Simulation summary

Calculations on the reaction [C4H12NSi]* + MoCp2H2 → H* + [C4H12NSi]MoH(C5H5)2* (MoCp2H2 = bis(cyclopentadienyl)dihydridomolybdenum) at a full inhibitor layer of bis(dimethylamino)dimethylsilane (bound by SiMe2(NMe2)2 → SiC4H12N* + C2H6N*; 1.3 per nm²) on clean W(110) surface (1.48 nm² slab cell, gas phase at 10 Pa) with transition-state theory on r2SCAN+rVV10 (remark: not checked against measurements; from a constrained structure, not a true saddle; with estimated vibrations) yield a log10 of the rate constant of the reaction from the adsorbed state in s⁻¹ (250 °C) of -9.9.